Computed values

Crystal  Symmetry  Method  Remark  Energy relative to the composition-weighted average of LuTaO4 and LaTaO4 in their C2/c forms [meV/atom]
LaLuTa2O8  C2  DFT-LDA  doubtful: it includes the strain energy of another functional's geometry  19.99